Simulation summary

| compound | system | functional | remark | result |
|---|---|---|---|---|
| reaction chain-C6* → CCCCC* + C* on Si-terminated MnP-type RhSi(011) (axes b < a < c) | chain-C6: a chain of bare carbon atoms | harmonic transition-state theory on RPBE//rev-vdW-DF2 | - | log10 of the forward rate constant in s⁻¹ (200 °C) -9.2; log10 of the forward rate constant in s⁻¹ (300 °C) -5.3; log10 of the forward rate constant in s⁻¹ (400 °C) -2.5; log10 of the backward rate constant in s⁻¹ (300 °C, per site at unit coverages) 5.2 |
| bare Cu2O(111) surface | ordered monolayer of the thiol C11H22S (R-SH → RS* + H*, R = undec-10-enyl, H* on a surface anion), packing density 4.84 molecules/nm², 3 per supercell | r²SCAN+rVV10 on rev-vdW-DF2 geometries | this kind of calculation missed its lab check; such changes were mostly too negative; a non-stoichiometric surface may be more stable; the molecules pull a cation off the surface, and may etch it | change in work function on coating (the step in the vacuum level, with no band bending) -1.01 eV |